Within r2SCAN with the gap of G0W0@r2SCAN, with independent particles, CaTi2SnO6 [R3] (gap: G0W0, wavelength: 633, pitch: 285, height: 316) is found to have a film n at 633 nm of 2.44 and a thin-film extinction coefficient (k) at λ = 633 nm of 0.00.
orthorhombic Bi₁₁La₁₃O₂₄Se₁₂ [Amm2, #38] (gap: HSE06, wavelength: 633, pitch: 285, height: 316) was studied in r2SCAN with the gap of HSE06, with independent particles, where its film n at 633 nm equals 2.73 and its thin-film extinction coefficient (k) at λ = 633 nm equals 0.00.